Calculated properties

Within r2SCAN meta-GGA, the In-Pt complex formed by replacing two Ag atoms with one In and one Pt in silver (space group Fm-3m, #225) (108-site supercell, pair separation 2.78 Å, lattice-site separation 2.90 Å, 4 common host neighbors) is found to have a minimum Pt-Ag distance of 2.89 angstrom and a distance of the platinum atom from its nominal lattice position of 0.04 angstrom.